Task: estimate the LDA result for Ba2ZnCuP2 (space group P-6m2).
Answer: volume 22.5 Å³/atom

Task: estimate the r2SCAN result for ordered Ga0.5Al0.5BN2 (space group R3m) (at p = 10 GPa).
Answer: volume 8.1 Å³/atom